Computed values

Task: estimate the r²SCAN result for Ta2RhAu [P4mm].
Answer: imaginary dielectric function ε_2 (interband only) at 3 eV 23 and imaginary dielectric function ε_2 (interband only) at 5 eV 11

Q: What does r²SCAN give for Lu₂In [P6₃/mmc, hexagonal]?
A: The NN Lu–In separation is 3.02 Å and the shortest Lu–Lu bond length is 3.28 Å.